Calculated properties

Within r2SCAN+U, clinopyroxene NaGe2VO6 (T = 600 K) is found to have a frequency at 50% cumulative lattice thermal conductivity of 72 1/cm and a frequency at 90% cumulative lattice thermal conductivity of 239 1/cm.
Within r2SCAN, Ba4Ta2O9 (P63/m) is found to have a dω_max/dP of 7.3 cm-1/GPa, a mode gamma of the highest-energy phonon of 0.74, a lowest mode Grüneisen constant from 50 cm-1 upwards of -1.8 and a bulk modulus B of 81 GPa.